DFT results

crystal	symmetry	system	theory	remark	result
Mg2Pd5Al	Pbam	(100) slab, 13.5 Å thick film	HSE	-	near-Fermi-level density of states (DOS, window half-width ≈ 0.2 eV) 0.249 states/eV per atom
Pt2Zn4AlSi	-	(11-20) film, about 10 Å thick (on the ordered crystal's own axes), with Rh for the outermost Pt	HSE	-	near-Fermi-level density of states (DOS, window half-width ≈ 0.2 eV) 0.277 states/eV per atom
Y4PdCu2Zn	-	(11-20)-oriented film, slab thickness ca. 7 Å, Miller indices {110} referred to the underlying cubic lattice	rev-vdW-DF2	-	near-Fermi-level density of states (DOS, window half-width ≈ 0.2 eV) 0.896 states/eV per atom
half-Heusler YbPtSb	-	(110) slab, 6.9 Å thick film	SOGGA	-	near-Fermi-level density of states (DOS, window half-width ≈ 0.2 eV) 0.692 states/eV per atom
BaCa2Sn	Cmcm	-	HSE03+SOC	-	near-Fermi-level density of states (DOS, window half-width ≈ 0.2 eV) 0.280 states/eV per atom
PdPt3Ge2	Pmc21	(110) surface, 9.9 Å film	r²SCAN	-	near-Fermi-level density of states (DOS, window half-width ≈ 0.2 eV) 0.338 states/eV per atom
Y3Au2Ge4	C2/m	(110) slab, 8.0 Å thick film	LDA	-	near-Fermi-level density of states (DOS, window half-width ≈ 0.2 eV) 0.305 states/eV per atom
Ti5Rh4Pt	P4/mmm	(101) surface, 8.6 Å film	r²SCAN	-	near-Fermi-level density of states (DOS, window half-width ≈ 0.2 eV) 0.940 states/eV per atom
MoMn2Al	P4/mmm	(110) surface, 8.3 Å film	vdW-DF-C09	-	near-Fermi-level density of states (DOS, window half-width ≈ 0.2 eV) 0.844 states/eV per atom; spin polarisation of the electronic states near the Fermi level -33.16 %; largest atomic spin magnetic moment 1.911 μ_B
Ba3Sr3Ca	P63/m	(0001) slab, 10.3 Å thick film	vdW-DF-cx	-	near-Fermi-level density of states (DOS, window half-width ≈ 0.2 eV) 1.042 states/eV per atom
Ag9Cu	P4/m	(110) slab, 18.0 Å thick film	SCAN+rVV10	doubtful	near-Fermi-level density of states (DOS, window half-width ≈ 0.2 eV) 0.270 states/eV per atom
CaNbB4	P6/mmm	(11-20) surface, 9.3 Å film	HSE	-	near-Fermi-level density of states (DOS, window half-width ≈ 0.2 eV) 0.269 states/eV per atom
YbAu2Si2	-	(100) film, about 11 Å thick, with Pt for the outermost Au	GGA-PBEsol	doubtful	near-Fermi-level density of states (DOS, window half-width ≈ 0.2 eV) 1.363 states/eV per atom
Ta4WMn5	P4/mmm	-	HSE12	-	near-Fermi-level density of states (DOS, window half-width ≈ 0.2 eV) 0.199 states/eV per atom
YSc8	I4/mmm	-	LDA	-	near-Fermi-level density of states (DOS, window half-width ≈ 0.2 eV) 1.988 states/eV per atom
V3SiC	Pnma	(001) slab, 11.1 Å thick film	r²SCAN	-	near-Fermi-level density of states (DOS, window half-width ≈ 0.2 eV) 0.708 states/eV per atom
Ti4CoCu3	I4mm	(100) slab, 10.7 Å thick film	HSE	-	near-Fermi-level density of states (DOS, window half-width ≈ 0.2 eV) 0.530 states/eV per atom
Sr2MgAu	P4/mmm	-	HSE	-	near-Fermi-level density of states (DOS, window half-width ≈ 0.2 eV) 0.677 states/eV per atom
Ti2CoGa	P4/mmm	(110) slab, 9.8 Å thick film	AM05	-	near-Fermi-level density of states (DOS, window half-width ≈ 0.2 eV) 1.069 states/eV per atom
Hf2CoN2	I4/mmm	(001) slab, 17.4 Å thick film	r²SCAN	-	near-Fermi-level density of states (DOS, window half-width ≈ 0.2 eV) 0.356 states/eV per atom
LaRhGa	P63/mmc	(11-20) slab, 6.5 Å thick film	r²SCAN	doubtful: the cell's symmetry or starting geometry may have kept it from a lower structure	near-Fermi-level density of states (DOS, window half-width ≈ 0.2 eV) 0.866 states/eV per atom
VMn5Ga4	P4/mmm	-	LDA	-	near-Fermi-level density of states (DOS, window half-width ≈ 0.2 eV) 0.747 states/eV per atom; spin polarisation of the electronic states near the Fermi level -37.88 %; largest atomic spin magnetic moment 2.341 μ_B
U2Cu4As5	I4/mmm	(101) slab, 7.8 Å thick film	GGA-PBEsol	-	near-Fermi-level density of states (DOS, window half-width ≈ 0.2 eV) 1.192 states/eV per atom; spin polarisation of the electronic states near the Fermi level 86.06 %; largest atomic spin magnetic moment 1.707 μ_B
MoVC2	-	(10-10)-oriented film, around 10 angstroms thick, outermost carbon swapped out for boron	GGA-PBEsol	-	near-Fermi-level density of states (DOS, window half-width ≈ 0.2 eV) 0.719 states/eV per atom